* single gas-phase pair of neutral H and Os atoms, lowest state found, impact parameter b = 0, vs. Ecm: scalar-relativistic r2SCAN (remark: not checked against measurements) distance of closest approach (at 300 eV) 0.3721 Å, distance of closest approach (at 1000 eV) 0.2238 Å, distance of closest approach (at 3000 eV) 0.1301 Å
* the reaction Ir(CH2CHCH2)3* + H* → Ir(CH2CHCH2)2* + CH3CHCH2* on Ir(111): optB88-vdW//rev-vdW-DF2 (remark: this method puts whole depositions too far uphill) reaction energy (each species adsorbed separately) -2.74 eV